Calculated properties

| formula | symmetry | theory | ΔHf [eV/atom] |
|---|---|---|---|
| TaSi3C4 | P3m1 | DFT-PBEsol | -0.07 |
| PtSrZn2 | R3m | DFT (r2SCAN) | -0.62 |